{"formula": "β-Si3N4(0001), bare and reconstructed", "case": "one impact of a neutral 50 eV Ar atom, perpendicular impact, aimed 1.78 Å laterally from a N atom lying 0.8 Å beneath the top and 0.46 Å from a Si atom 1.9 Å beneath the top, 0 K slab", "xc": "r2SCAN molecular dynamics", "remark": "not checked against measurements; one trajectory, not a mean", "number of the slab's bonds left broken": 0.00}
{"formula": "WS2 monolayer", "case": "one impact of a neutral 25 eV Ar atom, perpendicular incidence, impact site 0.1 Å from the centre of the largest hollow among the top atoms, path missing one top S by 1.73 Å and another top S by 1.87 Å, slab temperature 0 K", "xc": "r2SCAN molecular dynamics", "remark": "not checked against measurements; one trajectory, not a mean", "number of the slab's bonds left broken": 0.00}